Relaxed structures from a DFT study of these cases:
- a 2-atom Ti cluster on β-Si3N4(10-10) with 4.5 NH2 and 4.5 NH per nm²
- a single Ti adatom on β-Si3N4(10-10) with 4.5 NH2 and 4.5 NH per nm²
- a 3-atom Ti cluster on β-Si3N4(10-10) with 4.5 NH2 and 4.5 NH per nm²
- a 4-atom Ti cluster on β-Si3N4(10-10) with 4.5 NH2 and 4.5 NH per nm²
- a 5-atom Ti cluster on β-Si3N4(10-10) with 4.5 NH2 and 4.5 NH per nm²
- a 6-atom Ti cluster on β-Si3N4(10-10) with 4.5 NH2 and 4.5 NH per nm²

They can include metastable forms and reference structures, such as a clean host or a free molecule. Learned potentials proposed many of the starting structures, and made any amorphous part.

A slab (H30N54Si36Ti5, net moment 4 μB), relaxed in r2SCAN+rVV10 with the first 48 atoms held:
125
Lattice="11.5584 0 0 -1.5723 11.451 0 0 0 27.6" pbc="T T F"
H 10.956 0.417 2
H 8.768 2.326 2
H 6.58 4.234 2
H 4.391 6.142 2
H 2.203 8.051 2
H 0.014 9.96 2
H 4.838 0.961 3.159
H 2.649 2.87 3.159
H 0.461 4.778 3.159
H 9.831 6.686 3.159
H 7.642 8.595 3.159
H 5.454 10.504 3.159
Si 10.872 0.317 3.477
Si 8.683 2.225 3.477
Si 6.495 4.134 3.477
Si 4.306 6.042 3.477
Si 2.118 7.951 3.477
Si -0.071 9.859 3.477
N 5.232 0.477 3.956
N 9.247 0.663 3.975
N 3.044 2.386 3.956
N 7.058 2.571 3.975
N 0.855 4.294 3.956
N 4.87 4.48 3.975
N 10.225 6.203 3.956
N 2.681 6.388 3.975
N 8.037 8.111 3.956
N 0.493 8.297 3.975
N 5.848 10.02 3.956
N 9.863 10.205 3.975
N 0.355 1.511 4.179
N 9.725 3.42 4.179
N 7.536 5.328 4.179
N 5.348 7.237 4.179
N 3.159 9.145 4.179
N 0.971 11.054 4.179
Si 1.998 1.186 4.629
Si -0.19 3.095 4.629
Si 9.18 5.004 4.629
Si 6.991 6.912 4.629
Si 4.803 8.82 4.629
Si 2.614 10.729 4.629
Si 6.138 1.516 4.997
Si 3.95 3.425 4.997
Si 1.761 5.333 4.997
Si -0.427 7.242 4.997
Si 8.943 9.15 4.997
Si 6.754 11.059 4.997
N 7.248 0.588 5.937
N 5.075 2.517 5.928
N 2.873 4.416 5.934
N 0.683 6.316 5.944
N 10.06 8.238 5.956
N 7.875 10.139 5.952
N 2.103 1.28 6.366
N -0.076 3.201 6.365
N 9.268 5.084 6.367
N 7.093 6.99 6.365
N 4.913 8.906 6.356
N 2.719 10.807 6.358
Si 3.216 0.347 7.288
Si 1.038 2.284 7.318
Si 10.407 4.183 7.324
Si 8.223 6.091 7.331
Si 6.036 7.995 7.318
Si 3.85 9.888 7.304
Si 7.411 0.742 7.648
Si 5.229 2.681 7.647
Si 3.027 4.569 7.653
Si 0.82 6.456 7.668
Si 10.198 8.382 7.689
Si 8.019 10.276 7.682
N 9.027 0.405 8.128
N 6.87 2.331 8.085
N 4.68 4.26 8.057
N 2.466 6.136 8.123
N 0.28 8.033 8.141
N 9.659 9.966 8.202
N 4.258 1.365 8.27
N 2.056 3.289 8.316
N -0.19 5.222 8.284
N 9.154 7.164 8.288
N 6.948 9.082 8.28
N 4.743 11.011 8.275
N 0.129 1.267 8.381
N 9.511 3.166 8.412
N 5.126 6.989 8.398
N 2.95 8.9 8.396
N 0.773 10.802 8.408
H 5.034 0.674 8.478
N 7.33 5.088 8.465
Si 10.056 1.584 8.865
H 2.692 2.653 8.912
Si 7.87 3.497 8.87
Si 5.674 5.417 8.87
Si 3.483 7.326 8.868
Si 1.304 9.216 8.877
Si -0.848 11.184 8.918
H -0.303 5.145 9.293
H 9.148 7.001 9.285
H 6.939 8.912 9.277
H 4.852 10.789 9.265
Ti 3.985 1.338 10.431
N 9.824 1.348 10.546
Ti 1.819 3.433 10.55
N 7.681 3.288 10.621
N 5.43 5.312 10.613
N 3.327 7.182 10.566
N 1.009 9.095 10.563
N -0.889 11.176 10.677
H 9.225 0.624 10.924
H 8.394 2.577 10.863
H 4.948 6.171 10.911
H 2.789 6.409 10.965
H 0.995 8.167 10.964
H -0.499 10.28 10.987
H 9.715 11.269 11.011
H 8.007 4.12 11.117
H 6.283 5.209 11.15
H 10.447 1.794 11.223
H 3.328 8.004 11.151
H 1.534 9.739 11.161
Ti 4.071 3.694 11.553
Ti 5.94 2.224 11.745
Ti 1.993 1.296 11.854

A slab (H30N54Si36Ti5, net moment 2 μB), relaxed in r2SCAN+rVV10 with the first 48 atoms held:
125
Lattice="11.5584 0 0 -1.5723 11.451 0 0 0 27.6" pbc="T T F"
H 10.956 0.417 2
H 8.768 2.326 2
H 6.58 4.234 2
H 4.391 6.142 2
H 2.203 8.051 2
H 0.014 9.96 2
H 4.838 0.961 3.159
H 2.649 2.87 3.159
H 0.461 4.778 3.159
H 9.831 6.686 3.159
H 7.642 8.595 3.159
H 5.454 10.504 3.159
Si 10.872 0.317 3.477
Si 8.683 2.225 3.477
Si 6.495 4.134 3.477
Si 4.306 6.042 3.477
Si 2.118 7.951 3.477
Si -0.071 9.859 3.477
N 5.232 0.477 3.956
N 9.247 0.663 3.975
N 3.044 2.386 3.956
N 7.058 2.571 3.975
N 0.855 4.294 3.956
N 4.87 4.48 3.975
N 10.225 6.203 3.956
N 2.681 6.388 3.975
N 8.037 8.111 3.956
N 0.493 8.297 3.975
N 5.848 10.02 3.956
N 9.863 10.205 3.975
N 0.355 1.511 4.179
N 9.725 3.42 4.179
N 7.536 5.328 4.179
N 5.348 7.237 4.179
N 3.159 9.145 4.179
N 0.971 11.054 4.179
Si 1.998 1.186 4.629
Si -0.19 3.095 4.629
Si 9.18 5.004 4.629
Si 6.991 6.912 4.629
Si 4.803 8.82 4.629
Si 2.614 10.729 4.629
Si 6.138 1.516 4.997
Si 3.95 3.425 4.997
Si 1.761 5.333 4.997
Si -0.427 7.242 4.997
Si 8.943 9.15 4.997
Si 6.754 11.059 4.997
N 7.254 0.59 5.947
N 2.894 4.416 5.938
N 0.684 6.32 5.93
N 10.052 8.222 5.942
N 7.878 10.142 5.942
N 5.071 2.516 5.962
N 2.083 1.267 6.355
N -0.06 3.232 6.372
N 9.306 5.12 6.365
N 7.09 7.021 6.358
N 4.886 8.926 6.354
N 2.681 10.775 6.361
Si 3.197 0.326 7.302
Si 1.037 2.275 7.311
Si 10.429 4.204 7.337
Si 8.218 6.098 7.293
Si 5.987 7.987 7.306
Si 3.79 9.844 7.34
Si 0.818 6.491 7.642
Si 7.354 0.684 7.674
Si 5.179 2.592 7.702
Si 3.021 4.557 7.653
Si 10.164 8.363 7.664
Si 7.971 10.246 7.668
N 2.423 6.101 8.096
N 0.236 8.052 8.115
N 8.996 0.368 8.161
N 6.821 2.259 8.163
N 9.601 9.923 8.156
N 4.116 1.392 8.263
N 1.958 3.346 8.314
N 4.635 4.171 8.267
N 7.304 5.036 8.322
N 5.069 6.954 8.317
N 9.127 7.147 8.306
N 6.92 9.047 8.318
N 4.745 10.922 8.302
N 0.12 1.242 8.364
N 9.494 3.153 8.372
N -0.214 5.276 8.36
N 2.912 8.837 8.438
N 0.721 10.774 8.388
Si 10.042 1.571 8.831
Si 7.847 3.479 8.81
Si 5.696 5.463 8.789
Si 1.302 9.19 8.848
Si -0.907 11.114 8.836
H 6.291 9.493 8.98
H 2.314 2.85 9.135
H 10.733 5.699 9.057
Si 3.505 7.299 9.231
H 8.644 7.424 9.151
H 4.361 11.13 9.22
H 4.063 1.32 9.288
Ti 1.841 5.331 10.043
N 9.796 1.461 10.542
H 5.427 8.454 10.495
N 7.63 3.315 10.569
N 5.742 5.568 10.57
N 1.152 9.094 10.616
N -1.026 10.889 10.55
Ti 4.211 3.895 10.709
N 4.47 8.197 10.727
H 8.235 2.511 10.822
H 5.736 6.564 10.803
H 9.573 0.556 10.927
H 0.291 9.619 10.863
H 9.657 10.553 10.921
H 1.91 9.633 11.047
H 0.915 0.174 11.142
H 10.458 1.937 11.145
H 8.073 4.084 11.073
H 6.534 5.168 11.052
H 4.036 9.046 11.082
Ti 5.575 2.552 11.371
Ti 3.668 6.375 11.593
Ti 1.161 7.157 11.559

A slab (H30N54Si36Ti5, net moment 2 μB), relaxed in r2SCAN+rVV10 with the first 48 atoms held:
125
Lattice="11.5584 0 0 -1.5723 11.451 0 0 0 27.6" pbc="T T F"
H 10.956 0.417 2
H 8.768 2.326 2
H 6.58 4.234 2
H 4.391 6.142 2
H 2.203 8.051 2
H 0.014 9.96 2
H 4.838 0.961 3.159
H 2.649 2.87 3.159
H 0.461 4.778 3.159
H 9.831 6.686 3.159
H 7.642 8.595 3.159
H 5.454 10.504 3.159
Si 10.872 0.317 3.477
Si 8.683 2.225 3.477
Si 6.495 4.134 3.477
Si 4.306 6.042 3.477
Si 2.118 7.951 3.477
Si -0.071 9.859 3.477
N 5.232 0.477 3.956
N 9.247 0.663 3.975
N 3.044 2.386 3.956
N 7.058 2.571 3.975
N 0.855 4.294 3.956
N 4.87 4.48 3.975
N 10.225 6.203 3.956
N 2.681 6.388 3.975
N 8.037 8.111 3.956
N 0.493 8.297 3.975
N 5.848 10.02 3.956
N 9.863 10.205 3.975
N 0.355 1.511 4.179
N 9.725 3.42 4.179
N 7.536 5.328 4.179
N 5.348 7.237 4.179
N 3.159 9.145 4.179
N 0.971 11.054 4.179
Si 1.998 1.186 4.629
Si -0.19 3.095 4.629
Si 9.18 5.004 4.629
Si 6.991 6.912 4.629
Si 4.803 8.82 4.629
Si 2.614 10.729 4.629
Si 6.138 1.516 4.997
Si 3.95 3.425 4.997
Si 1.761 5.333 4.997
Si -0.427 7.242 4.997
Si 8.943 9.15 4.997
Si 6.754 11.059 4.997
N 7.255 0.599 5.943
N 5.067 2.512 5.939
N 2.869 4.418 5.944
N 0.686 6.322 5.947
N 10.051 8.226 5.942
N 7.87 10.133 5.94
N 2.118 1.283 6.361
N -0.081 3.176 6.365
N 9.288 5.081 6.369
N 7.105 6.994 6.358
N 4.917 8.909 6.356
N 2.741 10.834 6.361
Si 3.245 0.38 7.309
Si 1.06 2.279 7.323
Si 10.429 4.181 7.323
Si 8.233 6.092 7.318
Si 6.05 7.994 7.307
Si 3.855 9.906 7.297
Si 7.401 0.758 7.667
Si 5.205 2.664 7.668
Si 3.002 4.558 7.669
Si 0.822 6.465 7.674
Si 10.195 8.367 7.661
Si 8.012 10.269 7.659
N 9.045 0.405 8.105
N 6.872 2.358 8.075
N 4.654 4.25 8.092
N 0.273 8.048 8.117
N 9.648 9.944 8.14
N 2.458 6.14 8.17
N 4.224 1.401 8.318
N 2.001 3.324 8.291
N -0.209 5.247 8.298
N 9.152 7.164 8.278
N 6.954 9.077 8.272
N 4.799 10.963 8.329
N 0.16 1.247 8.398
N 9.537 3.156 8.43
N 7.335 5.084 8.429
N 5.146 6.981 8.381
N 2.954 8.897 8.376
N 0.775 10.797 8.379
H 4.887 0.725 8.837
Si 10.076 1.573 8.841
Si 5.686 5.402 8.832
Si -0.858 11.12 8.842
Si 7.892 3.502 8.853
Si 3.516 7.331 8.857
Si 1.317 9.217 8.86
H 5.422 10.382 8.931
H 0.032 4.893 9.214
H 2.188 3.048 9.262
H 9.187 6.965 9.266
H 6.909 8.973 9.286
N 1.148 8.867 10.531
Ti 4.205 1.151 10.639
N 9.899 1.306 10.585
N 7.84 3.45 10.63
N 5.441 5.216 10.575
N 3.524 7.169 10.583
N -1.083 10.975 10.556
Ti 4.23 11.105 10.639
H 10.626 0.575 10.782
H 4.6 5.829 10.765
H 0.278 8.471 10.854
H -1.317 10.06 10.914
H 8.762 3.285 11.018
H 7.53 4.338 11.012
H 2.602 7.31 10.985
H 4.14 7.863 11.015
H 10.228 2.096 11.14
H 6.168 5.677 11.128
H 1.534 9.533 11.197
H -0.376 11.401 11.151
Ti 8.132 0.188 11.483
Ti 4.59 3.417 11.59
Ti 6.515 1.973 11.658

A slab (H30N54Si36Ti5), relaxed in PBEsol with the first 48 atoms held:
125
Lattice="11.5584 0 0 -1.5723 11.451 0 0 0 27.6" pbc="T T F"
H 10.956 0.417 2
H 8.768 2.326 2
H 6.58 4.234 2
H 4.391 6.142 2
H 2.203 8.051 2
H 0.014 9.96 2
H 4.838 0.961 3.159
H 2.649 2.87 3.159
H 0.461 4.778 3.159
H 9.831 6.686 3.159
H 7.642 8.595 3.159
H 5.454 10.504 3.159
Si 10.872 0.317 3.477
Si 8.683 2.225 3.477
Si 6.495 4.134 3.477
Si 4.306 6.042 3.477
Si 2.118 7.951 3.477
Si -0.071 9.859 3.477
N 5.232 0.477 3.956
N 9.247 0.663 3.975
N 3.044 2.386 3.956
N 7.058 2.571 3.975
N 0.855 4.294 3.956
N 4.87 4.48 3.975
N 10.225 6.203 3.956
N 2.681 6.388 3.975
N 8.037 8.111 3.956
N 0.493 8.297 3.975
N 5.848 10.02 3.956
N 9.863 10.205 3.975
N 0.355 1.511 4.179
N 9.725 3.42 4.179
N 7.536 5.328 4.179
N 5.348 7.237 4.179
N 3.159 9.145 4.179
N 0.971 11.054 4.179
Si 1.998 1.186 4.629
Si -0.19 3.095 4.629
Si 9.18 5.004 4.629
Si 6.991 6.912 4.629
Si 4.803 8.82 4.629
Si 2.614 10.729 4.629
Si 6.138 1.516 4.997
Si 3.95 3.425 4.997
Si 1.761 5.333 4.997
Si -0.427 7.242 4.997
Si 8.943 9.15 4.997
Si 6.754 11.059 4.997
N 7.252 0.589 5.945
N 5.085 2.525 5.92
N 2.884 4.424 5.93
N 0.683 6.322 5.952
N 10.066 8.249 5.969
N 7.885 10.15 5.965
N 2.094 1.277 6.368
N -0.104 3.179 6.372
N 9.262 5.079 6.381
N 7.096 6.986 6.379
N 4.924 8.906 6.366
N 2.72 10.801 6.365
Si 3.234 0.381 7.291
Si 1.079 2.334 7.345
Si 10.417 4.192 7.343
Si 6.057 8.007 7.339
Si 3.867 9.899 7.315
Si 8.238 6.102 7.357
Si 5.245 2.713 7.63
Si 7.428 0.762 7.655
Si 3.011 4.546 7.669
Si 0.834 6.471 7.679
Si 10.216 8.409 7.707
Si 8.046 10.3 7.698
N 4.706 4.294 8.037
N 6.889 2.358 8.075
N 2.484 6.152 8.125
N 9.048 0.43 8.154
N 4.306 1.379 8.245
N 0.304 8.064 8.161
N 9.694 10.007 8.242
N 2.027 3.333 8.312
N -0.217 5.272 8.305
N 9.157 7.199 8.31
N 6.969 9.106 8.3
N 4.761 11.028 8.293
H 5.1 0.674 8.444
N 2.985 8.917 8.441
N 0.161 1.313 8.453
N 9.533 3.197 8.495
N 7.36 5.111 8.544
N 5.162 7.015 8.464
N 0.828 10.847 8.473
Si 10.078 1.604 8.903
Si 7.871 3.499 8.926
Si 5.683 5.416 8.908
Si 3.499 7.324 8.887
Si 1.338 9.238 8.908
Si -0.802 11.229 8.967
H -0.157 5.058 9.308
H 9.227 6.965 9.3
H 6.989 8.897 9.298
H 4.824 10.823 9.3
H 3.735 3.278 10.041
Ti 3.872 1.442 10.295
Ti 1.934 3.167 10.323
N 9.84 1.361 10.605
N 3.321 7.105 10.596
N 1.062 9.12 10.615
N 7.583 3.156 10.658
N 5.395 5.237 10.664
N -0.747 11.204 10.751
H 8.342 2.462 10.881
H 4.774 6.06 10.897
H 2.699 6.355 10.937
H 9.351 0.541 10.963
H 1.07 8.175 11.002
H -0.345 10.271 11.006
H 9.869 11.311 11.149
H 6.263 5.338 11.202
H 3.362 7.906 11.225
H 1.662 9.745 11.182
H 10.487 1.794 11.281
H 7.807 3.964 11.255
Ti 5.798 2.013 11.709
Ti 4.151 3.64 11.732
Ti 2.112 1.259 11.925

A slab (H30N54Si36Ti5), relaxed in rev-vdW-DF2 with the first 48 atoms held:
125
Lattice="11.5584 0 0 -1.5723 11.451 0 0 0 27.6" pbc="T T F"
H 10.956 0.417 2
H 8.768 2.326 2
H 6.58 4.234 2
H 4.391 6.142 2
H 2.203 8.051 2
H 0.014 9.96 2
H 4.838 0.961 3.159
H 2.649 2.87 3.159
H 0.461 4.778 3.159
H 9.831 6.686 3.159
H 7.642 8.595 3.159
H 5.454 10.504 3.159
Si 10.872 0.317 3.477
Si 8.683 2.225 3.477
Si 6.495 4.134 3.477
Si 4.306 6.042 3.477
Si 2.118 7.951 3.477
Si -0.071 9.859 3.477
N 5.232 0.477 3.956
N 9.247 0.663 3.975
N 3.044 2.386 3.956
N 7.058 2.571 3.975
N 0.855 4.294 3.956
N 4.87 4.48 3.975
N 10.225 6.203 3.956
N 2.681 6.388 3.975
N 8.037 8.111 3.956
N 0.493 8.297 3.975
N 5.848 10.02 3.956
N 9.863 10.205 3.975
N 0.355 1.511 4.179
N 9.725 3.42 4.179
N 7.536 5.328 4.179
N 5.348 7.237 4.179
N 3.159 9.145 4.179
N 0.971 11.054 4.179
Si 1.998 1.186 4.629
Si -0.19 3.095 4.629
Si 9.18 5.004 4.629
Si 6.991 6.912 4.629
Si 4.803 8.82 4.629
Si 2.614 10.729 4.629
Si 6.138 1.516 4.997
Si 3.95 3.425 4.997
Si 1.761 5.333 4.997
Si -0.427 7.242 4.997
Si 8.943 9.15 4.997
Si 6.754 11.059 4.997
N 7.248 0.588 5.947
N 5.081 2.522 5.926
N 2.883 4.422 5.937
N 0.683 6.32 5.955
N 10.064 8.246 5.971
N 7.882 10.145 5.966
N 2.094 1.276 6.375
N -0.105 3.176 6.377
N 9.259 5.073 6.384
N 7.094 6.983 6.382
N 4.92 8.904 6.37
N 2.718 10.803 6.371
Si 3.232 0.377 7.303
Si 10.413 4.188 7.35
Si 6.052 8.003 7.345
Si 3.864 9.898 7.324
Si 1.076 2.331 7.357
Si 8.234 6.098 7.362
Si 5.246 2.712 7.637
Si 7.426 0.76 7.66
Si 3.008 4.543 7.681
Si 0.835 6.47 7.685
Si 10.215 8.404 7.712
Si 8.043 10.297 7.702
N 6.887 2.354 8.094
N 4.705 4.289 8.062
N 2.484 6.151 8.14
N 9.049 0.43 8.151
N 0.305 8.066 8.16
N 9.692 10.002 8.246
N 4.295 1.386 8.269
N 2.024 3.33 8.329
N -0.219 5.271 8.312
N 9.155 7.194 8.32
N 6.969 9.1 8.31
N 4.769 11.018 8.301
H 5.066 0.691 8.507
N 0.16 1.309 8.469
N 9.533 3.195 8.509
N 5.16 7.015 8.476
N 2.982 8.92 8.456
N 0.827 10.85 8.496
N 7.359 5.109 8.551
Si 10.074 1.598 8.915
Si 7.872 3.501 8.942
Si 5.685 5.421 8.927
Si 3.498 7.327 8.906
Si 1.333 9.236 8.924
Si -0.811 11.221 8.982
H -0.205 5.098 9.323
H 9.228 6.962 9.31
H 7.021 8.87 9.302
H 4.867 10.781 9.295
H 3.7 3.333 10.106
Ti 3.83 1.483 10.342
Ti 1.891 3.224 10.37
N 9.819 1.321 10.609
N 3.322 7.124 10.617
N 1.036 9.083 10.625
N 7.574 3.177 10.679
N 5.425 5.255 10.695
N -0.776 11.203 10.772
H 8.288 2.453 10.912
H 9.293 0.52 10.957
H 4.843 6.086 10.952
H 2.697 6.389 10.977
H 0.995 8.132 10.992
H -0.407 10.274 11.055
H 6.305 5.323 11.215
H 3.371 7.931 11.236
H 1.628 9.673 11.23
H 9.837 11.328 11.152
H 10.409 1.773 11.317
H 7.845 3.975 11.27
Ti 5.751 2.019 11.797
Ti 4.118 3.679 11.808
Ti 2.083 1.288 11.982

A slab (H30N54Si36Ti5), relaxed in PBEsol with the first 48 atoms held:
125
Lattice="11.5584 0 0 -1.5723 11.451 0 0 0 27.6" pbc="T T F"
H 10.956 0.417 2
H 8.768 2.326 2
H 6.58 4.234 2
H 4.391 6.142 2
H 2.203 8.051 2
H 0.014 9.96 2
H 4.838 0.961 3.159
H 2.649 2.87 3.159
H 0.461 4.778 3.159
H 9.831 6.686 3.159
H 7.642 8.595 3.159
H 5.454 10.504 3.159
Si 10.872 0.317 3.477
Si 8.683 2.225 3.477
Si 6.495 4.134 3.477
Si 4.306 6.042 3.477
Si 2.118 7.951 3.477
Si -0.071 9.859 3.477
N 5.232 0.477 3.956
N 9.247 0.663 3.975
N 3.044 2.386 3.956
N 7.058 2.571 3.975
N 0.855 4.294 3.956
N 4.87 4.48 3.975
N 10.225 6.203 3.956
N 2.681 6.388 3.975
N 8.037 8.111 3.956
N 0.493 8.297 3.975
N 5.848 10.02 3.956
N 9.863 10.205 3.975
N 0.355 1.511 4.179
N 9.725 3.42 4.179
N 7.536 5.328 4.179
N 5.348 7.237 4.179
N 3.159 9.145 4.179
N 0.971 11.054 4.179
Si 1.998 1.186 4.629
Si -0.19 3.095 4.629
Si 9.18 5.004 4.629
Si 6.991 6.912 4.629
Si 4.803 8.82 4.629
Si 2.614 10.729 4.629
Si 6.138 1.516 4.997
Si 3.95 3.425 4.997
Si 1.761 5.333 4.997
Si -0.427 7.242 4.997
Si 8.943 9.15 4.997
Si 6.754 11.059 4.997
N 0.686 6.321 5.944
N 10.069 8.235 5.915
N 7.859 10.136 5.941
N 7.247 0.596 5.957
N 5.072 2.519 5.954
N 2.879 4.423 5.952
N 2.116 1.265 6.367
N -0.065 3.165 6.372
N 9.326 5.13 6.377
N 7.145 7.048 6.377
N 4.909 8.898 6.371
N 2.726 10.799 6.367
Si 3.215 0.33 7.334
Si 10.429 4.168 7.318
Si 8.266 6.139 7.347
Si 6.055 8.01 7.339
Si 3.838 9.884 7.333
Si 1.033 2.217 7.35
Si 10.253 8.409 7.606
Si 7.364 0.739 7.685
Si 5.179 2.643 7.69
Si 2.999 4.531 7.685
Si 0.828 6.445 7.665
Si 8.007 10.309 7.658
N 0.304 8.027 8.114
N 9.65 9.958 8.062
N 8.997 0.418 8.155
N 6.815 2.314 8.19
N 4.638 4.227 8.175
N 2.448 6.111 8.164
N 4.132 1.425 8.333
N 1.952 3.319 8.336
N -0.227 5.245 8.34
N 7.013 9.057 8.334
N 4.75 10.972 8.318
N 0.144 1.193 8.439
N 9.53 3.135 8.387
N 7.355 5.074 8.375
N 5.153 6.98 8.414
N 9.235 7.199 8.381
N 0.767 10.75 8.404
N 2.966 8.872 8.465
Si 10.093 1.551 8.864
Si 7.904 3.494 8.858
Si 5.723 5.396 8.882
H 9.864 6.559 8.907
Si 3.511 7.277 8.881
Si 1.3 9.211 8.892
H 4.603 0.911 9.082
H 2.391 2.814 9.113
H 0.248 4.713 9.077
Si -0.835 11.104 9.199
H 6.714 9.186 9.319
H 4.908 10.683 9.283
Ti 9.13 9.071 9.983
H 2.642 0.643 10.489
N 9.934 1.428 10.636
N 7.879 3.288 10.593
N 5.713 5.132 10.595
N 3.42 6.94 10.579
N 1.651 0.487 10.697
N 1.152 9 10.662
H 9.039 1.945 10.881
H 6.929 3.491 10.944
H 0.527 8.186 10.859
H 8.486 3.986 11.042
H 4.789 5.365 10.978
H 2.53 6.664 10.987
H 1.254 1.343 11.085
H 10.686 1.943 11.113
H 6.404 5.728 11.071
H 2.052 8.863 11.14
H 3.99 7.469 11.24
Ti -0.575 10.136 11.546
Ti 8.46 10.907 11.558
Ti 9.072 8.584 12.491
Ti 9.699 10.427 13.787

A slab (H30N54Si36Ti5), relaxed in rev-vdW-DF2 with the first 48 atoms held:
125
Lattice="11.5584 0 0 -1.5723 11.451 0 0 0 27.6" pbc="T T F"
H 10.956 0.417 2
H 8.768 2.326 2
H 6.58 4.234 2
H 4.391 6.142 2
H 2.203 8.051 2
H 0.014 9.96 2
H 4.838 0.961 3.159
H 2.649 2.87 3.159
H 0.461 4.778 3.159
H 9.831 6.686 3.159
H 7.642 8.595 3.159
H 5.454 10.504 3.159
Si 10.872 0.317 3.477
Si 8.683 2.225 3.477
Si 6.495 4.134 3.477
Si 4.306 6.042 3.477
Si 2.118 7.951 3.477
Si -0.071 9.859 3.477
N 5.232 0.477 3.956
N 9.247 0.663 3.975
N 3.044 2.386 3.956
N 7.058 2.571 3.975
N 0.855 4.294 3.956
N 4.87 4.48 3.975
N 10.225 6.203 3.956
N 2.681 6.388 3.975
N 8.037 8.111 3.956
N 0.493 8.297 3.975
N 5.848 10.02 3.956
N 9.863 10.205 3.975
N 0.355 1.511 4.179
N 9.725 3.42 4.179
N 7.536 5.328 4.179
N 5.348 7.237 4.179
N 3.159 9.145 4.179
N 0.971 11.054 4.179
Si 1.998 1.186 4.629
Si -0.19 3.095 4.629
Si 9.18 5.004 4.629
Si 6.991 6.912 4.629
Si 4.803 8.82 4.629
Si 2.614 10.729 4.629
Si 6.138 1.516 4.997
Si 3.95 3.425 4.997
Si 1.761 5.333 4.997
Si -0.427 7.242 4.997
Si 8.943 9.15 4.997
Si 6.754 11.059 4.997
N 0.684 6.321 5.95
N 10.069 8.234 5.92
N 7.861 10.137 5.94
N 7.247 0.596 5.962
N 5.07 2.516 5.959
N 2.877 4.42 5.957
N 2.106 1.257 6.371
N -0.073 3.159 6.377
N 9.321 5.125 6.381
N 7.145 7.05 6.383
N 4.909 8.902 6.375
N 2.715 10.794 6.37
Si 3.212 0.331 7.344
Si 10.43 4.17 7.327
Si 6.058 8.018 7.348
Si 3.841 9.893 7.338
Si 1.034 2.218 7.36
Si 8.266 6.139 7.355
Si 10.257 8.419 7.612
Si 7.373 0.748 7.694
Si 5.189 2.652 7.697
Si 3.006 4.539 7.693
Si 0.834 6.455 7.674
Si 8.015 10.322 7.655
N 0.31 8.041 8.128
N 9.654 9.968 8.066
N 9.012 0.431 8.161
N 6.827 2.325 8.199
N 4.648 4.238 8.183
N 2.458 6.125 8.166
N 4.138 1.435 8.317
N 1.947 3.333 8.335
N -0.231 5.26 8.34
N 7.02 9.07 8.345
N 4.771 10.969 8.315
N 9.541 3.151 8.422
N 7.363 5.086 8.406
N 5.16 6.994 8.436
N 9.228 7.212 8.385
N 0.776 10.767 8.441
N 0.156 1.206 8.473
N 2.974 8.887 8.482
Si 10.102 1.562 8.887
Si 7.909 3.503 8.886
Si 5.727 5.408 8.905
Si 3.516 7.289 8.899
Si 1.31 9.222 8.909
H 9.825 6.59 8.955
H 4.421 1.057 9.221
H 2.284 2.9 9.197
H 0.162 4.784 9.154
Si -0.832 11.111 9.232
H 6.626 9.268 9.278
H 4.782 10.792 9.321
Ti 9.084 9.069 10.003
H 2.644 0.618 10.623
N 7.867 3.278 10.62
N 5.701 5.133 10.619
N 3.402 6.945 10.596
N 9.953 1.419 10.665
N 1.154 9.022 10.688
N 1.64 0.489 10.77
H 9.058 1.907 10.927
H 0.641 8.149 10.908
H 6.917 3.439 10.977
H 4.779 5.341 11.01
H 2.509 6.668 10.994
H 1.254 1.353 11.149
H 10.697 1.947 11.14
H 8.462 3.965 11.099
H 6.388 5.711 11.117
H 2.057 8.999 11.175
H 3.961 7.475 11.267
Ti -0.631 10.11 11.594
Ti 8.408 10.884 11.618
Ti 9.011 8.528 12.523
Ti 9.656 10.383 13.854
